First-principles data

r²SCAN run on HgCdAs2P2 [C222], superlattice with 2/2 periodicity finished: average distance d_avg from P to the 4 nearest atoms = 2.464 Å
HSE run on Al2Si2SbP [Pc], superlattice with 2/2 periodicity finished: average distance d_avg from P to the 4 nearest atoms = 2.366 Å, average distance d_avg from Sb to the 4 nearest atoms = 2.601 Å
r²SCAN run on Pd4La2Sb2AsP [P21/m], superlattice with 2/2 periodicity finished: average distance d_avg from P to the 4 nearest atoms = 2.446 Å, average distance d_avg from As to the 4 nearest atoms = 2.532 Å